Crystal & System & Theory & Remark & Transition level above valence band of amorphous In2O3 (+3/+2) [eV] \\
\hline
oxygen-vacancy–chlorine complex near the interface of an amorphous HfO2 film on amorphous In2O3 & d_int = 2.0 Å (in a-HfO2, from interface #1) & HSE06 & one site in one model; a metastable level; includes a wider rearrangement of the stack; this method missed its lab check & 1.92 \\